Simulation summary

amorphous SiO₂ film surface with an areal OH density of 4.1/nm², (2,4-dimethylpentadienyl)(ethylcyclopentadienyl)ruthenium adsorbed on a full inhibitor layer of acetic acid (bound by AcOH + OH* → C2H3O2* + H2O; 3.4 per nm²), 1.45 nm² cell by transition-state theory on HSE06-D3(BJ)//r2SCAN+rVV10 (remark: not checked against measurements; crowded by its periodic images; one patch of a glass that a learned potential made; the slab has a lower form; with estimated vibrations) → molecular desorption activation energy from the local Arrhenius slope at 250 °C 0.68 eV, log10(k_des/s⁻¹) for molecular desorption at 150 °C 10.7, log10(k_des/s⁻¹) for molecular desorption at 250 °C 12.3